Simulation summary

Rh4Pt (I4/m) | PET-OMat-S (machine-learned potential) | compression modulus: 245 GPa
gadolinium molybdate (Gd2Mo3O12) (P-42_1m), Ta dopant on a Mo site (Ta(Mo)) (site 1 of 2), 1 in 6 | PBEsol | substitution energy: 0.43 eV
Mg2Ag5Cu (Pbam), Zn substituting for Mg, 1 in 8 | r2SCAN | substitution energy: 0.41 eV
Cs4Sn3PbBr12 (I4/m) | MACE-MPA-0 (machine-learned potential) | G_VRH: 7.87 GPa | Young's modulus E in the Hill approximation: 20.53 GPa | maximum phonon frequency at Γ (simulation cell): 162.6 cm^-1 | enthalpy of mixing ΔH_mix from the P4/mbm end members CsPbBr3 and CsSnBr3: 2.334 meV/atom | VRH Poisson's ratio: 0.304 | polycrystalline longitudinal elastic wave velocity vl: 2.592 km s⁻¹
Ca3Mg2Al, thin film exposing the (110) face, about 11 Å thick | PBEsol | theoretical band gap Eg: 0.00 eV
tetragonal molybdenum dioxide(101) surface, 10.4 Å film | r2SCAN | vacuum work function: 4.32 eV; vs experiment: MoO2 (P21/c): work function 5.9 eV (photoemission spectroscopy)
Ba2AuO2Cl (R-3m), I dopant on a Cl site (I(Cl)), 1 in 7 | DD-RSH-CAM | theoretical maximum gap around the Fermi energy: 5.121 eV | theoretical HOMO-LUMO energy gap ΔEHL: 5.121 eV
Na3Ba3As2Bi(10-10) surface (P-62m), 21.2 Å film | optPBE-vdW (remark: doubtful: it includes the strain energy of another functional's geometry) | γ_surf: 0.60 J m-2
SrB2C2 (I4/mcm) | GAM | G_VRH: 92.35 GPa | Young's modulus E in the Hill approximation: 223.7 GPa | elastic constant C11: 381.2 GPa | elastic constant C12: 180.5 GPa | elastic constant C13: 16.40 GPa
BaCaCuAl (R3m), neutral antisite Ca on the Ba sublattice (Ca(Ba)), 28-atom cell | r2SCAN+rVV10 | density of states N(E) averaged over approximately EF ± 0.4 eV: 0.843 states/eV per atom
cobalt phosphosulfide (CoPS) (Pca2_1) | r2SCAN | average volume per atom: 13.2 A^3/atom
Ag2GeSbS4 (Pmn21), (110) surface, 10.3 Å film | PBEsol | E_vac − E_CBM: 3.65 eV